First-principles data

the elementary step H₂* → 2H* on Mo(321) with a F precoverage of 10.8 × 10¹⁴ atoms/cm² (lateral cell area: 1.11 nm²) was studied in harmonic transition-state theory on optB88-vdW//rev-vdW-DF2 (remark: the same calculation in rev-vdW-DF2 missed its lab check on clean surfaces' barriers), where its log10 k_f(200 °C) in s⁻¹ equals 5.2, its log10 k_f(300 °C) in s⁻¹ equals 6.0, its log10 k_f(400 °C) in s⁻¹ equals 6.6, its lg(k_rev/s⁻¹) at 300 °C, site-normalised, unit coverages equals 6.3 and its log10 of the reactive uptake coefficient at 300 °C, excluding site blocking by the layer equals -5.6.
Within harmonic transition-state theory on optB88-vdW//rev-vdW-DF2, the reaction SiH2N(CH3)2* → N(CH3)2* + SiH2* on Si-terminated tetragonal MoSi2(112) (remark: the same calculation in rev-vdW-DF2 missed its lab check on barriers) is found to have a log10 k_f(200 °C) in s⁻¹ of 8.9, a log10 k_f(300 °C) in s⁻¹ of 9.6, a log10 k_f(400 °C) in s⁻¹ of 10.1 and a lg(k_rev/s⁻¹) at 300 °C, site-normalised, unit coverages of 8.3.
Within harmonic transition-state theory on optB88-vdW//rev-vdW-DF2, the reaction Ru(Me-amd)* + H* → Ru* + HMe-amd* on Al-terminated RuAl(100) (HMe-amd: N,N'-dimethylacetamidine, Me-amd: N,N'-dimethylacetamidinate) (remark: the same calculation in rev-vdW-DF2 missed its lab check on barriers; the saddle is only one stage's, and another may be higher; a lower path, on which other bonds change too, may exist; DFT didn't follow the whole path) is found to have a log10 of the forward reaction rate per site in s⁻¹ at unit coverages and 200 °C of -1.6, a log10 of the forward reaction rate per site in s⁻¹ at unit coverages and 300 °C of 0.9, a log10 of the forward reaction rate per site in s⁻¹ at unit coverages and 400 °C of 2.6 and a lg(k_rev/s⁻¹) at 300 °C, site-normalised, unit coverages of 2.0.
Within harmonic transition-state theory on optB88-vdW//rev-vdW-DF2, CH₂OH* → CHOH* + H* on Pt(111) (remark: the same calculation in rev-vdW-DF2 missed its lab check on barriers) is found to have a log10 k_f(200 °C) in s⁻¹ of 7.3, a log10 k_f(300 °C) in s⁻¹ of 8.2, a log10 k_f(400 °C) in s⁻¹ of 8.8 and a lg(k_rev/s⁻¹) at 300 °C, site-normalised, unit coverages of 6.5.
the reaction CH₂* + O* → CH* + OH* on the Cu(111) surface was studied in harmonic transition-state theory on rev-vdW-DF2 (remark: this method missed its lab check on barriers), where its log10 of the forward reaction rate per site in s⁻¹ at unit coverages and 200 °C equals 3.2, its log10 of the forward reaction rate per site in s⁻¹ at unit coverages and 300 °C equals 4.9, its log10 of the forward reaction rate per site in s⁻¹ at unit coverages and 400 °C equals 6.1 and its lg(k_rev/s⁻¹) at 300 °C, site-normalised, unit coverages equals 4.0.
Within harmonic transition-state theory on rev-vdW-DF2, the surface reaction Ir(CH₃)(CO)₃(ads) + H(ads) → Ir(CO)₃(ads) + CH₄(ads) on Al/Ir-terminated IrAl(110) (remark: this method missed its lab check on barriers) is found to have a log10 of the forward reaction rate per site in s⁻¹ at unit coverages and 200 °C of 2.3, a log10 of the forward reaction rate per site in s⁻¹ at unit coverages and 300 °C of 4.2, a log10 of the forward reaction rate per site in s⁻¹ at unit coverages and 400 °C of 5.5 and a lg(k_rev/s⁻¹) at 300 °C, site-normalised, unit coverages of 1.5.
the reaction RuO(MeCp)* → Ru(MeCp)* + O* on Ru(0001) was studied in harmonic transition-state theory on optB88-vdW//rev-vdW-DF2 (remark: the same calculation in rev-vdW-DF2 missed its lab check on barriers), where its log10 k_f(200 °C) in s⁻¹ equals 11.3, its log10 k_f(300 °C) in s⁻¹ equals 11.6, its log10 k_f(400 °C) in s⁻¹ equals 11.7 and its lg(k_rev/s⁻¹) at 300 °C, site-normalised, unit coverages equals 5.5.
Within harmonic transition-state theory on rev-vdW-DF2, the reaction CH2OH* → CH2* + OH* on Ir(211) (remark: this method missed its lab check on barriers) is found to have a log10 k_f(200 °C) in s⁻¹ of 8.6, a log10 k_f(300 °C) in s⁻¹ of 9.5, a log10 k_f(400 °C) in s⁻¹ of 10.1 and a lg(k_rev/s⁻¹) at 300 °C, site-normalised, unit coverages of 1.2.
*SiH₂I₂ → *SiHI₂ + *H on TaSi₂(101̄2) (Si-terminated) was studied in harmonic transition-state theory on rev-vdW-DF2 (remark: this method missed its lab check on barriers; it probably has a faster way to split; no saddle was found on the path), where its log10 k_f(200 °C) in s⁻¹ equals 12.9, its log10 k_f(300 °C) in s⁻¹ equals 12.9, its log10 k_f(400 °C) in s⁻¹ equals 12.9, its lg(k_rev/s⁻¹) at 300 °C, site-normalised, unit coverages equals 8.9 and its log₁₀ of the surface reaction probability per collision from the gas phase at 300 °C equals 0.0.
the reaction Sc(cyclo[CCHCHCHCH])* → Sc* + cyclo[CCHCHCHCH]* on Al/Sc-terminated Al3Sc(111) was studied in harmonic transition-state theory on r2SCAN+rVV10//rev-vdW-DF2 (remark: the same calculation in rev-vdW-DF2 missed its lab check on barriers; the saddle has no imaginary mode on a rigid slab; the program warned about an electronic state; a much lower path may exist; DFT didn't follow the whole path), where its log10 k_f(200 °C) in s⁻¹ equals -8.7, its log10 k_f(300 °C) in s⁻¹ equals -4.9, its log10 k_f(400 °C) in s⁻¹ equals -2.3 and its lg(k_rev/s⁻¹) at 300 °C, site-normalised, unit coverages equals 6.8.
the elementary step *SiClN(C(CH₃)(NCH₃))(CH₃) → *SiN(C(CH₃)(NCH₃))(CH₃) + *Cl over NiSi₂(111) (Si-terminated) was studied in harmonic transition-state theory on optB88-vdW//rev-vdW-DF2 (remark: the same calculation in rev-vdW-DF2 missed its lab check on barriers), where its log10 k_f(200 °C) in s⁻¹ equals 6.0, its log10 k_f(300 °C) in s⁻¹ equals 7.1, its log10 k_f(400 °C) in s⁻¹ equals 7.8 and its lg(k_rev/s⁻¹) at 300 °C, site-normalised, unit coverages equals 6.6.
Within harmonic transition-state theory on rev-vdW-DF2, the transfer of one CH₃CH(CH₂)CH₃ ligand from adsorbed Al(CH₃CH(CH₂)CH₃)2(Me-amd) to the Al/Rh-terminated RhAl(110) surface to leave adsorbed Al(CH₃CH(CH₂)CH₃)(Me-amd) (Me-amd: N,N'-dimethylacetamidinate) (remark: this method missed its lab check on barriers) is found to have a log10 k_f(200 °C) in s⁻¹ of 9.5, a log10 k_f(300 °C) in s⁻¹ of 10.2, a log10 k_f(400 °C) in s⁻¹ of 10.7, a lg(k_rev/s⁻¹) at 300 °C, site-normalised, unit coverages of 4.7 and a log₁₀ of the surface reaction probability per collision from the gas phase at 300 °C of 0.0.
the reaction Mo(NH3)(Cp)* → Mo(Cp)* + NH3* on Mo/N-terminated β-Mo2N(001) was studied in harmonic transition-state theory on r2SCAN+rVV10//rev-vdW-DF2 (remark: the same calculation in rev-vdW-DF2 missed its lab check on barriers), where its log10 k_f(200 °C) in s⁻¹ equals 13.0, its log10 k_f(300 °C) in s⁻¹ equals 13.1 and its log10 k_f(400 °C) in s⁻¹ equals 13.1.
the reaction AlH(CH2CHCH2)* → AlH* + CH2CHCH2* on Al/Co-terminated CoAl(110) was studied in harmonic transition-state theory on optB88-vdW//rev-vdW-DF2 (remark: the same calculation in rev-vdW-DF2 missed its lab check on barriers; the barrier may be too low, as DFT didn't follow the whole path), where its log10 k_f(200 °C) in s⁻¹ equals 4.0, its log10 k_f(300 °C) in s⁻¹ equals 5.7, its log10 k_f(400 °C) in s⁻¹ equals 7.0 and its lg(k_rev/s⁻¹) at 300 °C, site-normalised, unit coverages equals 3.6.
Within harmonic transition-state theory on optB88-vdW//rev-vdW-DF2, the reaction Ti(CH3CH(CH2)CH3)Cl3* → Ti(CH3C(CH2)CH3)Cl3* + H* on Al-terminated γ-TiAl(110) (remark: the same calculation in rev-vdW-DF2 missed its lab check on barriers; further bonds break past the saddle) is found to have a log10 k_f(200 °C) in s⁻¹ of 6.4, a log10 k_f(300 °C) in s⁻¹ of 7.6, a log10 k_f(400 °C) in s⁻¹ of 8.4 and a lg(k_rev/s⁻¹) at 300 °C, site-normalised, unit coverages of 8.4.
Within harmonic transition-state theory on RPBE//rev-vdW-DF2, the reaction C2H6* → 2 CH3* on Si-terminated C54-TiSi2(111) (remark: the reactant is unbound in this method, so this means little) is found to have a log10 k_f(200 °C) in s⁻¹ of -14.9, a log10 k_f(300 °C) in s⁻¹ of -10.2 and a log10 k_f(400 °C) in s⁻¹ of -6.8.
Within harmonic transition-state theory on RPBE//rev-vdW-DF2, the reaction Co(tmeda)* → Co(CH3N(CH2)CH2CH2N(CH3)CH3)* + H* on Si-terminated CoSi2(111) (tmeda: tetramethylethylenediamine) is found to have a log10 k_f(200 °C) in s⁻¹ of 3.8, a log10 k_f(300 °C) in s⁻¹ of 5.6, a log10 k_f(400 °C) in s⁻¹ of 6.8 and a lg(k_rev/s⁻¹) at 300 °C, site-normalised, unit coverages of 6.5.
the conversion of an adsorbed C6 ring into an adsorbed C6 chain on Rh(211) (chain-C6: a chain of bare carbon atoms, ring-C6: a ring of bare carbon atoms) was studied in harmonic transition-state theory on optB88-vdW//rev-vdW-DF2 (remark: the same calculation in rev-vdW-DF2 missed its lab check on barriers), where its log10 k_f(200 °C) in s⁻¹ equals 6.6, its log10 k_f(300 °C) in s⁻¹ equals 7.8, its log10 k_f(400 °C) in s⁻¹ equals 8.7 and its log₁₀ of the backward rate constant k_b (s⁻¹) at 300 °C equals -4.0.
Within harmonic transition-state theory on rev-vdW-DF2, the reaction RhH* + H* → Rh* + H2* on Si-terminated MnP-type RhSi(011) (axes b < a < c) (remark: this method missed its lab check on barriers; the saddle is only one stage's, and another may be higher; DFT didn't follow the whole path) is found to have a log10 of the forward reaction rate per site in s⁻¹ at unit coverages and 200 °C of 3.0, a log10 of the forward reaction rate per site in s⁻¹ at unit coverages and 300 °C of 4.9, a log10 of the forward reaction rate per site in s⁻¹ at unit coverages and 400 °C of 6.2 and a lg(k_rev/s⁻¹) at 300 °C, site-normalised, unit coverages of 7.9.
Within harmonic transition-state theory on RPBE//rev-vdW-DF2, the reaction Ti(N(CH3)2)2(CH3)Cl* → Ti(N(CH3)2)2Cl* + CH3* on Al-terminated Al3Ti(110) is found to have a log10 k_f(200 °C) in s⁻¹ of 10.0, a log10 k_f(300 °C) in s⁻¹ of 10.6, a log10 k_f(400 °C) in s⁻¹ of 11.0 and a lg(k_rev/s⁻¹) at 300 °C, site-normalised, unit coverages of 3.2.
Within harmonic transition-state theory on rev-vdW-DF2, Al* + TaI₅* → AlI* + TaI₄* on Al-terminated Al₃Ta(110) (remark: this method missed its lab check on barriers; close to its periodic image, so may depend on the cell's size) is found to have a log10 of the forward reaction rate per site in s⁻¹ at unit coverages and 200 °C of 12.4, a log10 of the forward reaction rate per site in s⁻¹ at unit coverages and 300 °C of 12.4 and a log10 of the forward reaction rate per site in s⁻¹ at unit coverages and 400 °C of 12.3.
loss of one H atom from adsorbed SiHCl₂ to the surface, forming SiCl₂* and H*, on Si-terminated WSi₂(112) in the tetragonal phase was studied in harmonic transition-state theory on r2SCAN+rVV10//rev-vdW-DF2 (remark: the same calculation in rev-vdW-DF2 missed its lab check on barriers), where its log10 k_f(200 °C) in s⁻¹ equals 5.7, its log10 k_f(300 °C) in s⁻¹ equals 6.8, its log10 k_f(400 °C) in s⁻¹ equals 7.6 and its lg(k_rev/s⁻¹) at 300 °C, site-normalised, unit coverages equals 3.4.
CH₂CNHC(ads) → CH₂CNC(ads) + H(ads) on CoSi(100) with mixed Co/Si termination was studied in harmonic transition-state theory on optB88-vdW//rev-vdW-DF2 (remark: the same calculation in rev-vdW-DF2 missed its lab check on barriers), where its log10 k_f(200 °C) in s⁻¹ equals -0.3, its log10 k_f(300 °C) in s⁻¹ equals 2.0, its log10 k_f(400 °C) in s⁻¹ equals 3.6 and its lg(k_rev/s⁻¹) at 300 °C, site-normalised, unit coverages equals -1.9.
Within harmonic transition-state theory on RPBE//rev-vdW-DF2, the reaction of adsorbed MoO(OH)Br₂ with adsorbed H to form adsorbed MoOBr₂ and adsorbed H₂O on the Si-terminated (110) facet of Mo₃Si is found to have a log10 of the forward reaction rate per site in s⁻¹ at unit coverages and 200 °C of 0.2, a log10 of the forward reaction rate per site in s⁻¹ at unit coverages and 300 °C of 2.6, a log10 of the forward reaction rate per site in s⁻¹ at unit coverages and 400 °C of 4.3 and a lg(k_rev/s⁻¹) at 300 °C, site-normalised, unit coverages of 2.4.
the reaction Al(CH3)3Cl* → Al(CH3)2Cl* + CH3* on W(110) was studied in harmonic transition-state theory on RPBE//rev-vdW-DF2 (remark: a bond is so stretched that an adsorbate may be little more than its pieces; the barrier may be far too high, as the path may not begin at the reactant's lowest pose; the path may not begin at the reactant's pose), where its log10 k_f(200 °C) in s⁻¹ equals 1.2, its log10 k_f(300 °C) in s⁻¹ equals 3.4 and its log10 k_f(400 °C) in s⁻¹ equals 5.0.
Within harmonic transition-state theory on optB88-vdW//rev-vdW-DF2, CH₂CNH(ads) → CH₂CN(ads) + H(ads) on NiSi(111) with mixed Ni/Si termination (remark: the same calculation in rev-vdW-DF2 missed its lab check on barriers; the surface itself rearranges) is found to have a log10 k_f(200 °C) in s⁻¹ of -0.5, a log10 k_f(300 °C) in s⁻¹ of 2.0, a log10 k_f(400 °C) in s⁻¹ of 3.6, a lg(k_rev/s⁻¹) at 300 °C, site-normalised, unit coverages of -1.4 and a log₁₀ of the surface reaction probability per collision from the gas phase at 300 °C of 0.0.
Within harmonic transition-state theory on rev-vdW-DF2, dissociation of adsorbed CH₃C(O)CHC(CH₂)O into CH₃CCHC(CH₂)O* and O* on Al-terminated θ-CuAl₂(001) (remark: this method missed its lab check on barriers) is found to have a log10 k_f(200 °C) in s⁻¹ of 10.8, a log10 k_f(300 °C) in s⁻¹ of 11.3, a log10 k_f(400 °C) in s⁻¹ of 11.6 and a lg(k_rev/s⁻¹) at 300 °C, site-normalised, unit coverages of 0.8.
Cl abstraction from adsorbed cyclo[C(CH₂CH₃)(SiCl₃)CHCHCHCH] giving adsorbed cyclo[C(CH₂CH₃)(SiCl₂)CHCHCHCH] and adsorbed Cl on Ru/Si-terminated CsCl-type RuSi(110) was studied in harmonic transition-state theory on r2SCAN+rVV10//rev-vdW-DF2 (remark: the same calculation in rev-vdW-DF2 missed its lab check on barriers), where its log10 k_f(200 °C) in s⁻¹ equals 4.9, its log10 k_f(300 °C) in s⁻¹ equals 6.1, its log10 k_f(400 °C) in s⁻¹ equals 6.9, its lg(k_rev/s⁻¹) at 300 °C, site-normalised, unit coverages equals -3.8 and its log₁₀ of the surface reaction probability per collision from the gas phase at 300 °C equals -4.2.
Within harmonic transition-state theory on rev-vdW-DF2, the reaction Al(Me-amd)(CH3)* → Al(Me-amd)* + CH3* on Al/Ni-terminated NiAl(110) (Me-amd: N,N'-dimethylacetamidinate) (remark: this method missed its lab check on barriers) is found to have a log10 k_f(200 °C) in s⁻¹ of 4.1, a log10 k_f(300 °C) in s⁻¹ of 5.6, a log10 k_f(400 °C) in s⁻¹ of 6.7 and a lg(k_rev/s⁻¹) at 300 °C, site-normalised, unit coverages of 10.1.
Within harmonic transition-state theory on rev-vdW-DF2, the reaction CH3N(CH)NH2* → CH3NCH* + NH2* on Ni(111) (remark: this method missed its lab check on barriers) is found to have a log10 k_f(200 °C) in s⁻¹ of 9.8, a log10 k_f(300 °C) in s⁻¹ of 10.3, a log10 k_f(400 °C) in s⁻¹ of 10.6 and a lg(k_rev/s⁻¹) at 300 °C, site-normalised, unit coverages of -2.7.
Within harmonic transition-state theory on r2SCAN+rVV10//rev-vdW-DF2, CH₃N(CH₂)CH₃* → CH₃N(CH)CH₃* + H* on Co(0001) (remark: the same calculation in rev-vdW-DF2 missed its lab check on barriers) is found to have a log10 k_f(200 °C) in s⁻¹ of 7.1, a log10 k_f(300 °C) in s⁻¹ of 8.1, a log10 k_f(400 °C) in s⁻¹ of 8.9 and a lg(k_rev/s⁻¹) at 300 °C, site-normalised, unit coverages of 7.3.